Calculated properties

Formula  Space group  Method  Remark  Mixing enthalpy with respect to R-3m Ga₄C and R-3m Al₄C [meV/atom]
monoclinic Al₁₀Ga₂C₃  C2  GGA-PBE  doubtful  -38.24
Al5Ga7C3  P1  GGA-PBEsol  doubtful: it includes the strain energy of another functional's geometry  -12.45